Simulation summary

Formula; System; Theory; Remark; ⁷¹Ga quadrupole coupling constant (C_Q) [MHz]; Quadrupolar asymmetry
amorphous InGaZnO4; "Ga atom (bonded to 4 O; 2.97 Å from the defect) at interstitial H (charge +1; as a hydroxyl; nearest metals Ga at 2.4 Å, Zn at 2.5 Å, Zn at 2.7 Å, Zn at 2.8 Å and Ga at 3.0 Å)"; DFT-r2SCAN; "such values missed their lab check; a learned potential made the glass"; 14.0; 0.50